Calculated properties

| crystal | case | theory | result |
|---|---|---|---|
| gas-phase reaction AlF3 + H2O → AlF2(OH) + HF | - | PBE0-D3(BJ) | size of the imaginary frequency along the reaction coordinate at the transition state 47 cm⁻¹; O-H distance of the breaking bond at the TS 1.696 Å; Al-F distance of the breaking bond at the TS 3.281 Å; d(F-H) of the forming bond in the transition state 0.940 Å; d(Al-O) of the forming bond in the transition state 1.696 Å |
| gas-phase reaction Ru(MeCp)(dmpd) + H2 → Ru(dmpd)H + MeCpH | dmpd: 2,4-dimethylpentadienyl | PBE0-D3(BJ) | size of the imaginary frequency along the reaction coordinate at the transition state 922 cm⁻¹; rTS(H-H, breaking) 1.344 Å; Ru-C distance of the breaking bond at the TS 2.414 Å; d(C-H) of the forming bond in the transition state 1.614 Å; d(Ru-H) of the forming bond in the transition state 1.621 Å |
| the gas-phase reaction NbO(OtBu)3 → NbO(OH)(OtBu)2 + Me2C=CH2 | - | PBE0-D3(BJ) | size of the imaginary frequency along the reaction coordinate at the transition state 968 cm⁻¹; C-H distance of the breaking bond at the TS 1.194 Å; O-C distance of the breaking bond at the TS 2.407 Å; d(O-H) of the forming bond in the transition state 1.562 Å |
| gas-phase reaction Rh(C5Me5)(CO)2 + NH3 → Rh(NH2)(CO)2 + C5Me5H | - | PBE0-D3(BJ) | size of the imaginary frequency along the reaction coordinate at the transition state 367 cm⁻¹; N-H distance of the breaking bond at the TS 1.536 Å; Rh-C distance of the breaking bond at the TS 3.269 Å; d(C-H) of the forming bond in the transition state 1.215 Å; d(Rh-N) of the forming bond in the transition state 2.057 Å |
| gas-phase reaction SiMe2(OMe)2 + HF → SiMe2F(OMe) + MeOH | - | PBE0-D3(BJ) | size of the imaginary frequency along the reaction coordinate at the transition state 380 cm⁻¹; F-H distance of the breaking bond at the TS 1.306 Å; Si-O distance of the breaking bond at the TS 1.838 Å; d(O-H) of the forming bond in the transition state 1.070 Å; d(Si-F) of the forming bond in the transition state 2.026 Å |
| the gas-phase reaction Te(OEt)2 + H2O → Te(OH)(OEt) + EtOH | - | PBE0-D3(BJ) | size of the imaginary frequency along the reaction coordinate at the transition state 345 cm⁻¹; O-H distance of the breaking bond at the TS 1.404 Å; Te-O distance of the breaking bond at the TS 2.171 Å; d(O-H) of the forming bond in the transition state 1.070 Å; d(Te-O) of the forming bond in the transition state 2.224 Å |
| the gas-phase reaction SiCl3(OiPr) → SiHCl3 + Me2CO | - | PBE0-D3(BJ) | size of the imaginary frequency along the reaction coordinate at the transition state 463 cm⁻¹; C-H distance of the breaking bond at the TS 1.687 Å; Si-O distance of the breaking bond at the TS 1.907 Å; d(Si-H) of the forming bond in the transition state 1.554 Å |
| gas-phase reaction SiCl3CH3 → SiCl2CH2 + HCl | - | PBE0-D3(BJ) | imaginary-mode wavenumber at the first-order saddle point, sign dropped 555 cm⁻¹; length of the breaking C-H bond in the transition state 1.656 Å; length of the breaking Si-Cl bond in the transition state 2.949 Å; Cl–H distance in the transition state, forming bond 1.449 Å |
| gas-phase reaction POCl3 + H2O → POCl2(OH) + HCl | - | PBE0-D3(BJ) | size of the imaginary frequency along the reaction coordinate at the transition state 237 cm⁻¹; O-H distance of the breaking bond at the TS 1.026 Å; P-Cl distance of the breaking bond at the TS 2.397 Å; d(Cl-H) of the forming bond in the transition state 1.845 Å; d(P-O) of the forming bond in the transition state 1.810 Å |
| gas-phase reaction SiH3Br → SiHBr + H2 | - | PBE0-D3(BJ) | imaginary-mode wavenumber at the first-order saddle point, sign dropped 1209 cm⁻¹; shortest Si-H distance in the transition state (breaking bond) 1.513 Å; longest Si-H distance in the transition state (breaking bond) 1.653 Å; hydrogen–hydrogen distance in the transition state (bond being made) 1.212 Å |
| gas-phase reaction Ba(NMe2)2 → BaH(NMe2) + MeN=CH2 | - | PBE0-D3(BJ) | size of the imaginary frequency along the reaction coordinate at the transition state 121 cm⁻¹; C-H distance of the breaking bond at the TS 2.726 Å; Ba-N distance of the breaking bond at the TS 2.776 Å; d(Ba-H) of the forming bond in the transition state 2.334 Å |
| gas-phase reaction SiCl3OCH(CH2N(CH3)2)(CH3) → CH3CHCHN(CH3)CH3 + SiCl3OH | - | PBE0-D3(BJ) | imaginary-mode wavenumber at the first-order saddle point, sign dropped 1142 cm⁻¹; length of the breaking C-H bond in the transition state 1.221 Å; length of the breaking C-O bond in the transition state 2.21 Å; O–H distance in the transition state, forming bond 1.532 Å |
| gas-phase reaction ZnH(vinyl) → ZnH2 + C2H2 | - | PBE0-D3(BJ) | size of the imaginary frequency along the reaction coordinate at the transition state 774 cm⁻¹; C-H distance of the breaking bond at the TS 1.817 Å; Zn-C distance of the breaking bond at the TS 2.069 Å; d(Zn-H) of the forming bond in the transition state 1.613 Å |
| the gas-phase reaction TiMe4 + HF → TiMe3F + CH4 | - | PBE0-D3(BJ) | size of the imaginary frequency along the reaction coordinate at the transition state 93 cm⁻¹; F-H distance of the breaking bond at the TS 0.997 Å; Ti-C distance of the breaking bond at the TS 2.190 Å; d(C-H) of the forming bond in the transition state 1.650 Å; d(Ti-F) of the forming bond in the transition state 2.310 Å |
| gas-phase reaction SnH3(NiPr2) → SnH4 + iPrN=CMe2 | - | PBE0-D3(BJ) | size of the imaginary frequency along the reaction coordinate at the transition state 954 cm⁻¹; C-H distance of the breaking bond at the TS 1.818 Å; Sn-N distance of the breaking bond at the TS 2.265 Å; d(Sn-H) of the forming bond in the transition state 1.987 Å |
| gas-phase reaction PH2(NiPr2) → PH + HNiPr2 | - | PBE0-D3(BJ) | size of the imaginary frequency along the reaction coordinate at the transition state 1528 cm⁻¹; P-H distance of the breaking bond at the TS 1.567 Å; P-N distance of the breaking bond at the TS 1.898 Å; d(N-H) of the forming bond in the transition state 1.322 Å |
| gas-phase reaction GaH2(iBu) → GaH + isobutane | - | PBE0-D3(BJ) | size of the imaginary frequency along the reaction coordinate at the transition state 1172 cm⁻¹; Ga-H distance of the breaking bond at the TS 1.527 Å; Ga-C distance of the breaking bond at the TS 2.366 Å; d(C-H) of the forming bond in the transition state 1.812 Å |
| gas-phase reaction AlMe2(O2CH) → AlHMe2 + CO2 | - | PBE0-D3(BJ) | size of the imaginary frequency along the reaction coordinate at the transition state 404 cm⁻¹; C-H distance of the breaking bond at the TS 1.879 Å; Al-O distance of the breaking bond at the TS 2.053 Å; d(Al-H) of the forming bond in the transition state 1.658 Å |
| gas-phase reaction AlH2(CH3CH(CH3)O) → AlH2(CH3) + CH3CHO | - | PBE0-D3(BJ) | imaginary-mode wavenumber at the first-order saddle point, sign dropped 282 cm⁻¹; transition-state C–C bond length for the bond being broken 2.316 Å; length of the breaking Al-O bond in the transition state 1.873 Å; Al–C distance in the transition state, forming bond 2.082 Å |
| gas-phase reaction Mg(iPr)2 → MgH(iPr) + propene | - | PBE0-D3(BJ) | size of the imaginary frequency along the reaction coordinate at the transition state 811 cm⁻¹; C-H distance of the breaking bond at the TS 1.656 Å; Mg-C distance of the breaking bond at the TS 2.237 Å; d(Mg-H) of the forming bond in the transition state 1.804 Å |
| gas-phase reaction Si2Cl6 + NH3 → SiCl3(NH2) + SiHCl3 | - | PBE0-D3(BJ) | size of the imaginary frequency along the reaction coordinate at the transition state 252 cm⁻¹; N-H distance of the breaking bond at the TS 1.079 Å; rTS(Si-Si, breaking) 3.225 Å; d(Si-H) of the forming bond in the transition state 2.186 Å; d(Si-N) of the forming bond in the transition state 1.845 Å |
| gas-phase reaction AlH2(iPr) → AlH3 + propene | - | PBE0-D3(BJ) | size of the imaginary frequency along the reaction coordinate at the transition state 770 cm⁻¹; C-H distance of the breaking bond at the TS 1.704 Å; Al-C distance of the breaking bond at the TS 2.139 Å; d(Al-H) of the forming bond in the transition state 1.668 Å |
| gas-phase reaction Ti(OtBu)4 + H2S → Ti(OtBu)3(SH) + tBuOH | - | PBE0-D3(BJ) | size of the imaginary frequency along the reaction coordinate at the transition state 762 cm⁻¹; S-H distance of the breaking bond at the TS 1.629 Å; Ti-O distance of the breaking bond at the TS 1.968 Å; d(O-H) of the forming bond in the transition state 1.197 Å; d(Ti-S) of the forming bond in the transition state 2.980 Å |
| gas-phase reaction WOCl4 + H2 → W(O)HCl3 + HCl | - | PBE0-D3(BJ) | size of the imaginary frequency along the reaction coordinate at the transition state 280 cm⁻¹; rTS(H-H, breaking) 1.034 Å; W-Cl distance of the breaking bond at the TS 2.668 Å; d(Cl-H) of the forming bond in the transition state 1.485 Å; d(W-H) of the forming bond in the transition state 1.789 Å |